Computed values

Zn2CuRu (P4/mmm, no. 123) | MACE-MPA-0 (machine-learned potential) | bulk modulus 151 GPa
Sc2HgSe2Te2 (C2, no. 5), at the lattice parameters of HgGa2Se2Te2 | r2SCAN+rVV10 | calculated smallest direct gap 1.646 eV
W3Nb (P4/mmm, no. 123) | PBEsol | lowest optical phonon at the zone centre (negative if imaginary) 129.6 cm⁻¹ | resistivity from phonons at 300 K (in the basal plane) 3.820 μΩ cm | resistivity from phonons at 300 K (along c) 3.909 μΩ cm | electron-phonon coupling constant λ 0.202 | electrons' mean free path at 300 K 23.84 nm
Cu3K2RbAsP (R3m, no. 160) | LDA | hole mass (harmonic mean over directions) 0.625 m_e | shear modulus (Hill average) 16.68 GPa | Young's modulus (Hill average) 42.97 GPa | highest zone-centre vibration of the computed cell 377.2 cm⁻¹ | Poisson's ratio (Hill average) 0.288 | longitudinal speed of sound in a polycrystal 3.613 km/s
CuNiZr4 (Cmmm, no. 65) | PBEsol | lowest optical phonon at the zone centre (negative if imaginary) 61.80 cm⁻¹
K2MgSiTe4 (I-4) | WC (remark: doubtful: the cell is unstable against strain in DFT) | elastic constant C11 46.94 GPa | elastic constant C12 16.84 GPa | elastic constant C13 14.33 GPa | elastic constant C33 17.74 GPa | elastic constant C44 8.53 GPa
AuCsICl (Cm, no. 8) | PBEsol | volume 54.7 Å³/atom
La6SbPSe4 (C2/m, no. 12), at the lattice parameters of La6AsPSe4 | r²SCAN (remark: without LO-TO splitting) | highest zone-center phonon frequency 247 cm-1